{"compound": "Ba3SiCl2", "space_group": "Immm", "system": "(100) surface, 9.4 Å film", "method": "DFT (PBEsol)", "surface energy [J/m²]": 0.53}
{"compound": "(0001) rhombohedral Fe₄Co₃ surface", "space_group": "R-3m, #166", "system": "thickness t = 11.3 Å", "method": "HSE06 hybrid DFT", "remark": "doubtful: it includes the strain energy of another functional's geometry", "surface energy [J/m²]": 2.38}
{"compound": "(10-11) rhombohedral Ag₂CuAl₂ surface", "space_group": "R-3m, #166", "system": "thickness t = 7.4 Å", "method": "DFT-LDA", "remark": "doubtful: it includes the strain energy of another functional's geometry", "surface energy [J/m²]": 1.31}
{"compound": "(100) tetragonal Cd₃Zn₂Te₅ surface", "space_group": "I-4m2, #119", "system": "thickness t = 4.5 Å", "method": "r²SCAN+D3(BJ)-ATM", "remark": "doubtful: it includes the strain energy of another functional's geometry", "surface energy [J/m²]": 0.32}
{"compound": "(110) tetragonal AuAg₈ surface", "space_group": "I4/mmm, #139", "system": "thickness t = 6.1 Å", "method": "HSE06 hybrid DFT", "remark": "doubtful: it includes the strain energy of another functional's geometry", "surface energy [J/m²]": 0.88}
{"compound": "RuCuAl3", "space_group": "I4mm", "system": "(110) surface, 4.4 Å film", "method": "r²SCAN+rVV10", "remark": "doubtful: it includes the strain energy of another functional's geometry", "surface energy [J/m²]": 1.66}
{"compound": "(100) orthorhombic Mg₂Cd₃Te₅ surface", "space_group": "Imm2, #44", "system": "thickness t = 6.9 Å", "method": "MACE-MPA-0 (machine-learned potential)", "surface energy [J/m²]": 0.23}
{"compound": "(010) orthorhombic Pd₃In₂As surface", "space_group": "Cmc2₁, #36", "system": "thickness t = 10.2 Å", "method": "SevenNet-l3i5 (machine-learned potential)", "surface energy [J/m²]": 0.54}
{"compound": "(110) tetragonal Y₄ZnAl₃ surface", "space_group": "P4/mmm, #123", "system": "thickness t = 12.4 Å", "method": "DFT-LDA", "remark": "doubtful: it includes the strain energy of another functional's geometry", "surface energy [J/m²]": 1.41}
{"compound": "(10-10) MgZn2-type TiZn₂ surface", "system": "thickness t = 13.0 Å", "method": "r2SCAN meta-GGA", "surface energy [J/m²]": 1.73}
{"compound": "(110) orthorhombic VTiSi₄ surface", "space_group": "F222, #22", "system": "thickness t = 8.1 Å", "method": "r2SCAN meta-GGA", "remark": "doubtful: it includes the strain energy of another functional's geometry", "surface energy [J/m²]": 2.47}
{"compound": "(100) tetragonal MgLaZnIn₂ surface", "space_group": "I-4m2, #119", "system": "thickness t = 9.0 Å", "method": "HSE06 hybrid DFT", "remark": "doubtful: it includes the strain energy of another functional's geometry", "surface energy [J/m²]": 1.02}
{"compound": "(10-10) trigonal SrSn₂Se₃ surface", "space_group": "P-3m1, #164", "system": "thickness t = 3.7 Å", "method": "DFT (PBEsol)", "surface energy [J/m²]": 0.46}
{"compound": "(110) B2 ZrCo surface", "system": "thickness t = 11.1 Å", "method": "r2SCAN meta-GGA", "remark": "not the ground state", "surface energy [J/m²]": 1.99}
{"compound": "(0001) rhombohedral MnPt₂Sn₄ surface", "space_group": "R-3m, #166", "system": "thickness t = 9.1 Å", "method": "HSE06 hybrid DFT", "remark": "doubtful: it includes the strain energy of another functional's geometry", "surface energy [J/m²]": 0.64}
{"compound": "Au4Si", "space_group": "C2221", "system": "(001) surface, 7.8 Å film", "method": "r2SCAN meta-GGA", "surface energy [J/m²]": 0.95}
{"compound": "(10-11) rhombohedral Ag₂Cu₅ surface", "space_group": "R-3m, #166", "system": "thickness t = 11.5 Å", "method": "PET-OMat-S (machine-learned potential)", "surface energy [J/m²]": 0.98}
{"compound": "(10-10) hexagonal Zn₃Se₂Te surface", "space_group": "P6₃mc, #186", "system": "thickness t = 10.6 Å", "method": "DFT (PBEsol)", "surface energy [J/m²]": 0.29}
{"compound": "V5Ru6Zn", "space_group": "Cmmm", "system": "(010) surface, 12.6 Å film", "method": "DFT (PBEsol)", "surface energy [J/m²]": 2.98}
{"compound": "(100) orthorhombic La₂Ni₂Zn surface", "space_group": "Immm, #71", "system": "thickness t = 4.3 Å", "method": "HSE06 hybrid DFT", "remark": "doubtful: it includes the strain energy of another functional's geometry", "surface energy [J/m²]": 0.91}
{"compound": "(100) orthorhombic Co₂Ge surface", "space_group": "Pnma, #62", "system": "thickness t = 4.9 Å", "method": "HSE06 hybrid DFT", "remark": "doubtful: it includes the strain energy of another functional's geometry", "surface energy [J/m²]": 0.65}
{"compound": "(100) orthorhombic Cs₃AuGe₄ surface", "space_group": "Pmmn, #59", "system": "thickness t = 7.1 Å", "method": "HISS", "remark": "doubtful: it includes the strain energy of another functional's geometry", "surface energy [J/m²]": 0.23}
{"compound": "(010) orthorhombic SrAu₂SnSe₄ surface", "space_group": "I222, #23", "system": "thickness t = 19.7 Å", "method": "r2SCAN meta-GGA", "surface energy [J/m²]": 0.34}
{"compound": "Zn7Al", "space_group": "I4/mmm", "system": "(100) surface, 3.9 Å film", "method": "r2SCAN meta-GGA", "surface energy [J/m²]": 1.03}